Calculated properties

HSE06 run on AsP2O7 (P1) finished: calculated E_g^dir = 4.20 eV, calculated band gap with SOC = 4.20 eV
r²SCAN run on Sc2HfIr3Ge3 (Amm2) finished: shear modulus μ = 96.4 GPa, modulus of elasticity in tension = 247 GPa, Poisson's ratio (μ) = 0.28, calculated density = 12 g/cm^3, bulk modulus B = 187 GPa, universal anisotropy factor A_U = 0.03
r2SCAN+U run on Cs2KTiF6 (Immm) finished: ⟨V_Bader⟩(Cs) = 34.2 Å^3, ⟨V_Bader⟩(K) = 17.9 Å^3, ⟨V_Bader⟩(Ti) = 7.9 Å^3, ⟨V_Bader⟩(F) = 15.8 Å^3
r²SCAN run on Pd8Bi2Sb (Immm) finished: Fermi-level density of states g(E_F) in the presence of SOC = 0.41 per eV per atom
r²SCAN run on SrPdCu2Ga (Imm2) finished: perceptual lightness L* = 83, redness (a*) = 2, CIE b* = 7, chroma (C*_ab) = 7
r2SCAN+rVV10 run on KNpTeSe (R3m) finished: mean atoms-in-molecules (AIM) charge on K = 0.80 e, mean atoms-in-molecules (AIM) charge on Np = 1.73 e, mean atoms-in-molecules (AIM) charge on Te = -1.21 e, mean atoms-in-molecules (AIM) charge on Se = -1.32 e
r2SCAN shifted to the HSE06 gap run on RuSbP (Pmn21) finished: n_a(589 nm) = 4.58, b-axis refractive index at 589 nm = 4.91, refractive index n_c at 589 nm = 4.54
r2SCAN+U run on Bi2ZnNiO6 (P21/c) finished: partial DOS of Bi 6s states at E_F per eV and Bi atom = 0.084, partial DOS of Bi 6p states at E_F per eV and Bi atom = 0.012, partial DOS of Zn 3d states at E_F per eV and Zn atom = 0.008, partial DOS of Ni 3d states at E_F per eV and Ni atom = 0.031, partial DOS of O 2p states at E_F per eV and O atom = 0.090
r²SCAN run on Sc4MgRu (P4/mmm) finished: mean atoms-in-molecules (AIM) charge on Sc = 0.77 e, mean atoms-in-molecules (AIM) charge on Mg = -0.73 e, mean atoms-in-molecules (AIM) charge on Ru = -2.34 e
r²SCAN run on Mg5In4Bi (P4/mmm) finished: main component V_zz of the EFG tensor at Bi = 19.3 ×10²¹ V/m², asymmetry parameter η of the Bi EFG tensor = 0.00, magnitude of e²qQ/h at the Bi site = 197 MHz, highest ν_NQR(Bi) = 32.8 MHz
r2SCAN + spin-orbit coupling run on CuPtRhS4 (Imma) finished: VB spin splitting = 0.00 meV, k-linear spin-splitting coefficient of the valence band = 0.00 eV Å, spin-orbit-induced spin splitting in the conduction band = 0.00 meV, conduction-band spin-splitting constant α = 0.00 eV Å
r2SCAN+U run on MnHfSb2O8 (Cmmm) finished: heat of formation = -2.29 eV per atom
r²SCAN run on Sr2Pd4GaSn3 (P-4m2) finished: Fermi-level density of states g(E_F) in the presence of SOC = 0.51 per eV per atom
r²SCAN run on SrGa2S4 (Cccm) finished: n-type DOS effective mass = 0.49 mₑ, conduction band effective density of states N_c at 300 K = 8.5e+18 cm⁻³, energy separation to the next conduction band = 0.83 eV, hole effective mass = 0.99 mₑ, valence band DOS mass = 2.7 mₑ, N_v at 300 K = 1.1e+20 cm⁻³
r²SCAN run on Sr8MgAg2 (C2/m) (remark: elastically unstable) finished: calculated density = 3.30 g/cm^3
r²SCAN run on ScPd5Au2 (Pbam) finished: partial DOS of Sc 3d states at E_F per eV and Sc atom = 0.19, partial DOS of Pd 4d states at E_F per eV and Pd atom = 0.22, partial DOS of Au 5d states at E_F per eV and Au atom = 0.063
r²SCAN run on KInF4 (potassium tetrafluoroindate) (Pnma) finished: calculated band gap = 5.43 eV
r²SCAN run on TiNb5C6 (C2/m) (remark: metallic, and in good metals electrons carry most of the heat) finished: Pugh's ratio B/G = 1.43, P-wave velocity V_P = 8.97 km s⁻¹, transverse acoustic velocity = 5.40 km s⁻¹, average acoustic velocity = 5.97 km s⁻¹, Debye temp. = 797 K, minimum phonon thermal conductivity = 2.2 W/m-K
r²SCAN run on Y2Cu4AlGe3 (P-4m2) finished: Y 4d orbital occupancy per atom = 2.2, barycentre of the filled part of the Y 4d band referenced to the Fermi energy = -2.62 eV, Cu 3d orbital occupancy per atom = 9.7, barycentre of the filled part of the Cu 3d band referenced to the Fermi energy = -3.70 eV, Al 3p orbital occupancy per atom = 2.4, barycentre of the filled part of the Al 3p band referenced to the Fermi energy = -3.81 eV
r²SCAN run on CrFeSi2 (P21) finished: total magnetic moment per atom = 0.00 μ_B/atom
r²SCAN run on Na2Nb3Cl9 (C2/m) finished: mean atomic volume = 23.6 Å^3/atom
r2SCAN+U run on CaCu2F6 (I4/mmm) finished: main component V_zz of the EFG tensor at Ca = 1.46 ×10²¹ V/m², asymmetry parameter η of the Ca EFG tensor = 0.01, magnitude of e²qQ/h at the Ca site = 1.44 MHz, highest ν_NQR(Ca) = 0.308 MHz, main component V_zz of the EFG tensor at Cu = 21.2 ×10²¹ V/m², asymmetry parameter η of the Cu EFG tensor = 0.01
r2SCAN+rVV10 shifted to the HSE06 gap run on C6O3N6 (P63/m) finished: long-wavelength refractive index = 1.94, high-frequency dielectric constant = 3.77, refractive index at a wavelength of 589 nm = 2.04, long-wavelength refractive-index anisotropy = 0.726, optical birefringence at 589 nm = 0.844, Abbe's number = 12
r²SCAN run on BiAuO3 (Pbcm) finished: main component V_zz of the EFG tensor at Bi = -8.99 ×10²¹ V/m², asymmetry parameter η of the Bi EFG tensor = 0.63, magnitude of e²qQ/h at the Bi site = 91.7 MHz, highest ν_NQR(Bi) = 14.8 MHz